{"formula": "monoclinic Ni3In2Bi2", "sg": "No. 12", "xc": "DFT-PBEsol", "electronic density of states near the Fermi level (within about 0.2 eV) [states/eV per atom]": 0.516}
{"formula": "trigonal GeTa2C2Sn", "sg": "No. 156", "case": "+0.5% (0001) biaxial strain", "xc": "DFT (LDA)", "electronic density of states near the Fermi level (within about 0.2 eV) [states/eV per atom]": 0.556, "strain energy per atom [meV per atom]": 0.566, "mean biaxial stress (tension positive) [GPa]": 1.160}